{"compound": "amorphous oxide of In and Zn in the atomic ratio 2:1", "system": "O atom (bonded to 2 In and 2 Zn at 1.96 to 2.24 Å), defect-free quenched configuration #2", "method": "r²SCAN with semicore states", "remark": "such values missed their lab check; a learned potential made the glass", "¹⁷O C_Q [MHz]": -3.13}
{"compound": "a 4-atom Bi cluster on monolayer MoS2", "system": "unreacted with the surface", "method": "rev-vdW-DF2", "remark": "the same calculation in r2SCAN+rVV10 missed its lab check; the flat form isn't level", "energy of the heaped or upright form less the flat-lying form [eV]": -1.58}
{"compound": "gaseous SiH(iPr)", "system": "name: hydrido(isopropyl)silicon", "method": "ωB97M-V//ωB97X-D3(BJ)", "remark": "not checked against measurements", "adiabatic electron affinity (AEA) [eV]": 0.71}
{"compound": "acetic acid adsorbed on aminated monoclinic HfO2(001), with 3.8 bridging NH2 and 3.8 bridging OH per nm²", "system": "coverage 0.95 per nm², reacted: split into C2H3O2 (on Hf) and H (on N), 1 O-H bond opened", "method": "HSE06-D3//r²SCAN+rVV10", "remark": "not checked against measurements; the surface is metastable, as it has a lower form; other products may be lower", "energy of reactive adsorption from the gas phase, negative for exothermic adsorption [eV]": -1.77}
{"compound": "gaseous ReCl", "system": "name: rhenium monochloride", "method": "ωB97M-V//ωB97X-D3(BJ)", "remark": "a ground state's spin is unsure", "ground-state 2S + 1 value": 5}
{"compound": "surface reaction RuO(OH)* + H* ⟶ RuO* + H2O* on the Ru(0001) slab", "method": "r²SCAN+rVV10//rev-vdW-DF2", "remark": "this method puts whole depositions too far uphill", "ΔE_r (each adsorbed species calculated separately) [eV]": 0.96}
{"compound": "the gas-phase dissociative ionization e⁻ + Hf(NMe2)4 → Hf(NMe2)3 + NMe2⁺ + 2 e⁻", "method": "PBE0-D3(BJ)//ωB97X-D3(BJ)", "remark": "not checked against measurements; a ground state's spin is unsure; the ion is taken intact, though it has a lower isomer", "E_th (thermochemical, 0 K) [eV]": 12.64}
{"compound": "Rh(acac)(cod) adsorbed on Rh(111) precovered with 2.5 CH3 per nm²", "system": "1.57 nm² cell, acac: acetylacetonate, cod: 1,5-cyclooctadiene", "method": "rev-vdW-DF2", "remark": "the layer rearranges into a higher form than its reference, and a lower one may exist; the search may have missed a lower arrangement of the layer", "largest Rh-C bond length inside the adsorbate [Å]": 2.14}
{"compound": "the reaction SiF* + H* → HF* + Si* on Co/Si-terminated CoSi(100)", "method": "optB88-vdW//rev-vdW-DF2", "remark": "not checked against measurements", "ΔE_r (each adsorbed species calculated separately) [eV]": 1.20}
{"compound": "gas-phase dissociation ZnCl2(thf) → ZnCl(thf) + Cl", "system": "thf: tetrahydrofuran", "method": "r²SCAN-D4//ωB97X-D3(BJ)", "remark": "not checked against measurements", "bond dissociation energy (BDE) at 0 K [eV]": 4.60}
{"compound": "As2 Cu2 Sr1", "space_group": "#139", "system": "r2SCAN-optimized geometry", "method": "r²SCAN + Boltzmann transport with a constant relaxation time", "remark": "this method missed its lab check on Hall coefficients for a constant mean free path", "ordinary R_H (B ∥ a, B → 0, 295 K) [×10⁻¹⁰ m³/C]": 7.72, "low-field ordinary R_H (295 K, H ∥ c) [×10⁻¹⁰ m³/C]": 1.29, "directional mean of the ordinary Hall coefficient for ω_cτ ≪ 1 at 295 K (R_H < 0 for electrons) [×10⁻¹⁰ m³/C]": 5.57}
{"compound": "the aqueous equilibrium [Mn(C3H4N2)(H2O)5]²⁺ ⇌ [Mn(C3H4N2)(OH)(H2O)4]⁺ + H⁺", "system": "ligand, in any protonation state: imidazole", "method": "PBE0-D3(BJ)/SMD//B3LYP-D4 with 12 explicit outer waters", "remark": "the same calculation in ωB97M-V/SMD missed its lab check; the method's mean absolute error on like measurements is 2.2 log units", "pKa (25 °C)": 6.1}